First-principles data

| compound | space group | functional | formation energy from the elements [eV/atom] |
|---|---|---|---|
| CuGeAs2 | I-42d | r²SCAN | -0.02 |